Relaxed structures from a DFT study of a free-standing (100) film of 6 cation layers cut from rutile (P42/mnm) TiO2; 2×2 cell, with 5 H2O taken up on each face per 54 Å² cell

They can include metastable forms, forms that only their symmetry keeps from distorting, and reference structures, such as a clean host or a free molecule. Many lattices were held, and may come from another functional. Learned potentials proposed many of the starting structures, and made any amorphous part.

A film (20 H, 58 O and 24 Ti atoms), relaxed in r2SCAN+rVV10:
102
Lattice="5.9013 0 0 0 9.1678 0 0 0 33.2" pbc="T T F"
H 1.795 0.14 7.022
O 1.707 1.062 7.279
H 0.966 1.079 7.943
H 2.707 1.35 8.48
H 4.921 5.584 8.725
H 1.944 5.525 8.767
H 5.131 1.597 9.135
O 2.692 5.947 9.215
O 5.661 5.97 9.217
O 3.22 1.425 9.342
O 0.144 1.366 9.356
H 2.32 6.831 9.476
H 5.287 6.847 9.509
H 3.46 2.357 9.552
H 1.107 2.795 9.704
O 1.367 3.731 9.91
O 1.618 8.328 9.947
O 4.313 3.786 9.997
O 4.542 8.266 10.013
Ti 0.161 9.159 10.704
Ti 3.113 9.061 10.838
Ti 5.768 4.533 10.924
Ti 2.924 4.583 10.967
O 1.391 5.595 11.649
O 1.53 0.983 11.728
O 4.464 1.007 11.71
O 4.349 5.594 11.705
O 2.91 3.264 12.275
O 5.876 3.256 12.265
O 0.007 7.841 12.291
O 2.966 7.84 12.28
Ti 1.474 2.209 13.106
Ti 4.418 2.205 13.121
Ti 1.419 6.914 13.11
Ti 4.417 6.93 13.232
O 2.943 1.419 14.036
O 5.887 1.416 14.035
O 2.942 5.993 14.025
O 5.895 5.997 14.025
O 1.461 3.705 14.564
O 4.417 3.71 14.556
O 1.468 8.306 14.575
O 4.415 8.301 14.581
Ti 5.894 4.526 15.435
Ti 2.939 4.564 15.41
Ti 5.881 0.047 15.504
Ti 2.913 9.158 15.492
O 1.462 0.949 16.344
O 4.418 0.946 16.345
O 1.464 5.531 16.332
O 4.414 5.532 16.331
O 2.939 3.244 16.864
O 5.891 3.246 16.863
O 2.938 7.821 16.865
O 5.89 7.82 16.862
Ti 1.447 6.838 17.691
Ti 4.429 6.835 17.695
Ti 1.468 2.309 17.788
Ti 4.409 2.328 17.795
O 2.937 1.434 18.644
O 5.894 1.43 18.634
O 2.939 6.006 18.626
O 5.887 6.011 18.63
O 1.456 3.715 19.187
O 4.414 3.717 19.187
O 1.467 8.296 19.16
O 4.41 8.299 19.158
Ti 2.923 4.659 20.011
Ti 2.93 9.089 20.047
Ti 0.01 4.617 20.128
Ti 5.882 9.101 20.058
O 1.479 0.979 20.933
O 4.445 0.986 20.924
O 1.446 5.559 20.915
O 4.387 5.561 20.926
O 3.004 3.31 21.502
O 2.89 7.903 21.488
O 5.825 7.88 21.467
O 0.06 3.315 21.557
Ti 4.432 2.278 22.235
Ti 1.59 2.236 22.277
Ti 4.23 6.808 22.372
Ti 1.279 6.904 22.495
O 3.039 1.496 23.208
O 2.807 6.001 23.185
O 0.083 1.448 23.292
O 5.732 6.064 23.252
H 0.345 0.512 23.501
H 3.883 0.083 23.667
H 2.053 4.572 23.681
H 5.016 4.556 23.719
O 1.3 8.267 23.854
O 4.126 8.319 23.874
O 1.694 3.692 23.978
O 4.66 3.669 23.985
H 2.215 8.493 24.08
H 5.418 3.261 24.429
H 2.442 3.321 24.467
H 4.641 8.239 24.736
H 0.48 7.965 25.266
O 5.642 7.942 25.93
H 5.552 7.018 26.178

A film (20 H, 58 O and 24 Ti atoms), relaxed in r2SCAN+rVV10:
102
Lattice="5.9013 0 0 0 9.1678 0 0 0 32.9" pbc="T T F"
H 1.814 4.693 6.979
O 1.723 5.624 7.2
H 0.982 5.663 7.861
H 2.721 5.948 8.388
H 1.946 0.987 8.701
H 4.925 1.045 8.66
H 5.149 6.214 9.046
O 2.705 1.393 9.147
O 5.672 1.416 9.153
O 3.236 6.037 9.249
O 0.163 5.988 9.272
H 2.349 2.28 9.414
H 5.312 2.295 9.45
H 3.475 6.971 9.451
H 1.117 7.401 9.624
O 1.38 8.336 9.833
O 4.558 3.722 9.943
O 1.633 3.786 9.875
O 4.325 8.385 9.917
Ti 0.185 4.627 10.633
Ti 3.135 4.53 10.755
Ti 5.774 9.124 10.848
Ti 2.933 9.166 10.892
O 1.403 1.035 11.569
O 4.361 1.029 11.625
O 4.474 5.625 11.639
O 1.54 5.602 11.66
O 0.018 3.28 12.211
O 2.978 3.281 12.2
O 2.92 7.875 12.204
O 5.886 7.868 12.194
Ti 1.456 2.334 12.997
Ti 4.446 2.382 13.115
Ti 1.484 6.824 13.07
Ti 4.438 6.811 13.081
O 0.008 1.436 13.939
O 2.95 1.437 13.939
O 2.956 6.02 13.97
O 5.899 6.018 13.967
O 1.479 3.731 14.496
O 4.427 3.726 14.499
O 1.472 8.319 14.492
O 4.429 8.323 14.483
Ti 0.001 0.031 15.341
Ti 2.962 0.051 15.33
Ti 0.02 4.559 15.437
Ti 2.934 4.558 15.426
O 1.475 0.968 16.263
O 4.427 0.967 16.261
O 1.477 5.54 16.264
O 4.428 5.542 16.259
O 0.002 3.252 16.794
O 2.951 3.251 16.795
O 0.003 7.839 16.782
O 2.949 7.836 16.782
Ti 1.483 6.941 17.629
Ti 4.447 6.875 17.625
Ti 1.481 2.249 17.689
Ti 4.426 2.289 17.718
O 2.955 6.024 18.545
O 5.9 6.025 18.545
O 0.002 1.425 18.564
O 2.951 1.427 18.569
O 1.479 3.716 19.101
O 4.43 3.72 19.094
O 1.476 8.296 19.099
O 4.423 8.306 19.089
Ti 2.903 4.692 19.938
Ti 5.895 4.602 19.968
Ti 2.963 9.089 20.014
Ti 5.888 9.109 20.009
O 1.463 0.978 20.841
O 1.482 5.572 20.831
O 4.435 5.561 20.845
O 4.422 0.969 20.866
O 2.949 3.316 21.422
O 5.887 3.318 21.445
O 2.986 7.887 21.425
O 5.898 7.887 21.414
Ti 1.456 2.34 22.081
Ti 4.29 2.207 22.278
Ti 4.463 6.783 22.29
Ti 1.498 6.908 22.411
O 2.874 1.506 23.127
O 2.965 5.94 23.114
O 5.893 1.495 23.203
O 0.028 6.091 23.175
H 5.882 0.554 23.447
H 2.007 0.001 23.482
H 1.926 4.573 23.644
H 3.977 4.553 23.576
O 1.621 8.306 23.742
O 4.444 3.722 23.822
O 1.46 3.729 23.862
H 5.379 3.975 23.935
O 4.381 8.186 23.893
H 3.44 8.289 24.143
H 2.04 3.259 24.476
H 4.908 7.924 24.711
H 0.821 7.942 25.198
O 0.118 7.671 25.839
H 0.224 6.719 25.921

A film (20 H, 58 O and 24 Ti atoms), relaxed in r2SCAN+rVV10:
102
Lattice="5.9013 0 0 0 9.1678 0 0 0 33" pbc="T T F"
H 1.81 4.723 7.02
O 1.722 5.65 7.259
H 0.982 5.68 7.922
H 2.722 5.955 8.452
H 4.924 1.046 8.726
H 1.947 0.989 8.766
H 5.149 6.214 9.111
O 2.706 1.394 9.213
O 5.672 1.417 9.218
O 0.163 5.989 9.337
O 3.238 6.038 9.313
H 2.35 2.281 9.479
H 5.312 2.296 9.516
H 3.477 6.972 9.518
H 1.118 7.401 9.69
O 1.633 3.786 9.94
O 1.38 8.337 9.899
O 4.558 3.723 10.009
O 4.325 8.386 9.982
Ti 0.186 4.628 10.698
Ti 3.135 4.531 10.821
Ti 5.773 9.126 10.913
Ti 2.933 0 10.957
O 1.403 1.036 11.634
O 4.361 1.031 11.691
O 1.541 5.603 11.725
O 4.475 5.627 11.704
O 0.018 3.281 12.277
O 2.978 3.283 12.266
O 2.92 7.876 12.269
O 5.886 7.869 12.259
Ti 1.454 2.337 13.061
Ti 1.484 6.826 13.135
Ti 4.438 6.812 13.146
Ti 4.445 2.382 13.182
O 0.009 1.438 14.004
O 2.951 1.439 14.004
O 2.956 6.022 14.035
O 5.899 6.019 14.031
O 4.429 8.325 14.548
O 1.479 3.732 14.562
O 4.427 3.727 14.565
O 1.472 8.321 14.557
Ti 0 0.03 15.404
Ti 2.961 0.055 15.396
Ti 0.02 4.558 15.501
Ti 2.934 4.561 15.494
O 1.474 0.969 16.328
O 4.427 0.967 16.327
O 1.476 5.541 16.329
O 4.428 5.543 16.324
O 0.003 7.84 16.847
O 2.947 7.837 16.846
O 0.002 3.253 16.859
O 2.951 3.253 16.86
Ti 1.481 6.944 17.693
Ti 4.445 6.875 17.691
Ti 1.478 2.251 17.754
Ti 4.423 2.29 17.784
O 0.001 1.426 18.629
O 2.95 1.43 18.634
O 2.955 6.025 18.61
O 5.898 6.026 18.611
O 1.479 3.718 19.167
O 4.43 3.722 19.159
O 1.475 8.298 19.164
O 4.422 8.307 19.153
Ti 5.894 4.605 20.034
Ti 2.903 4.692 20.002
Ti 2.961 9.091 20.079
Ti 5.886 9.11 20.073
O 1.462 0.98 20.905
O 4.421 0.97 20.931
O 1.482 5.573 20.896
O 4.434 5.562 20.91
O 2.949 3.317 21.487
O 5.886 3.319 21.511
O 2.985 7.888 21.489
O 5.897 7.888 21.477
Ti 1.455 2.341 22.145
Ti 4.288 2.208 22.344
Ti 4.462 6.784 22.355
Ti 1.497 6.909 22.475
O 2.873 1.508 23.193
O 2.964 5.942 23.181
O 0.026 6.093 23.24
O 5.892 1.496 23.267
H 2.006 0.003 23.544
H 5.882 0.555 23.511
H 3.977 4.554 23.644
H 1.925 4.574 23.708
O 1.619 8.308 23.804
O 1.459 3.731 23.925
O 4.444 3.722 23.889
H 5.38 3.975 24.001
O 4.379 8.19 23.955
H 3.438 8.292 24.205
H 2.038 3.26 24.54
H 4.906 7.928 24.773
H 0.819 7.944 25.257
O 0.115 7.673 25.898
H 0.221 6.72 25.98
